C4H6N2S3 (No. 14); HSE12 (remark: doubtful); hole mass (harmonic mean over directions) 4.610 m_e
Al5NAs2Sb2 (No. 160); HSE06; formation energy -0.27 eV/atom
Sn4Ni (No. 152), fixed IrSn4 cell; PET-OMat-S (machine-learned potential); elastic constant C44 22.51 GPa; Poisson's ratio (Hill average) 0.331; longitudinal speed of sound in a polycrystal 3.275 km/s; transverse speed of sound in a polycrystal 1.647 km/s; elastic Debye temperature 190.6 K
ZrHf3C2 (No. 6); PBEsol; density of states within about 0.2 eV of the Fermi level 0.518 states/eV per atom
Mo4Ta3Hf (No. 123); BLYP; density of states within about 0.2 eV of the Fermi level 0.910 states/eV per atom
SnMnTlKI6 (No. 146); r2SCAN; mean electron effective mass 0.41 m_e
GaScY2N4 (No. 65); LDA; computed smallest direct gap 0.460 eV
As4N6O (No. 58), fixed P4N6O cell; r2SCAN; hole mass (harmonic mean over directions) 1.811 m_e